Calculations on a single S adatom on W(110) with r2SCAN+rVV10 yield a distance to the nearest W atom (at its lowest site) of 2.39 Å, a height above the clean surface's outermost atom (at its lowest site) of 1.72 Å, a Bader charge (at its lowest site) of -0.91 e and a magnitude of its Hirshfeld spin moment (at its lowest site) of 0.00 μB.
With r2SCAN+rVV10, we obtain for a single Mo adatom on Al(111) with W in a quarter of its top layer (remark: the adatom is partly embedded, or the surface buckles under it; the added element's arrangement is assumed) a distance to the nearest W atom (at its lowest site) of 2.33 Å, a height above the clean surface's outermost atom (at its lowest site) of 1.07 Å and a magnitude of its Hirshfeld spin moment (at its lowest site) of 0.93 μB.
Calculations on a single Os adatom on bare tetragonal W2N(001), of the β-Mo2N type with rev-vdW-DF2 (remark: the adatom is metastable, as it's lower once it enters or rearranges the surface; the surface is metastable, as it has a lower form) yield a distance to the nearest W atom (at its lowest site) of 2.55 Å, a height above the clean surface's outermost atom (at its lowest site) of 1.39 Å, a Bader charge (at its lowest site) of -0.69 e and a magnitude of its Hirshfeld spin moment (at its lowest site) of 0.00 μB.
Calculations on Co/W(2 ML)/Ta(110) (single adatom, pseudomorphic film) with r2SCAN+rVV10 (remark: the added element's arrangement is assumed) yield a distance to the nearest W atom (at its lowest site) of 2.40 Å, a height above the clean surface's outermost atom (at its lowest site) of 1.69 Å, a Bader charge (at its lowest site) of -0.27 e and a magnitude of its Hirshfeld spin moment (at its lowest site) of 1.94 μB.